DFT results

Crystal & System & Theory & Lowest zone-center optical phonon frequency (negative if imaginary) [cm^-1] \\
\hline
B1 zirconium nitride & -2.25% isotropic strain within the (001) plane & PET-OMat-S (machine-learned potential) & 437.9 \\